Simulation summary

At the r2SCAN level, SnIn4Mg5 (space group P4/mmm, #123) shows a ħω_p of 8.70 eV, a vF,rms of 13.6 ×10⁵ m/s, a ρλ of 9.23 ×10⁻¹⁶ Ω m², a lowest plasma frequency ωp of 7.32 eV, a largest principal value of ωp of 9.31 eV and a ρ0λ along the best axis of 8.32 ×10⁻¹⁶ Ω m².

At the r2SCAN+U level, NaLiCrCl6 (space group P312) shows a ħω_p of 0.92 eV, a vF,rms of 1.09 ×10⁵ m/s, a ρλ of 68.9 ×10⁻¹⁶ Ω m², a lowest plasma frequency ωp of 0.67 eV, a largest principal value of ωp of 1.28 eV and a ρ0λ along the best axis of 42.1 ×10⁻¹⁶ Ω m².